r2SCAN run on InAgTe2 (Pca2_1) finished: ΔE relative to the Pna21 configuration = 59.66 meV atom⁻¹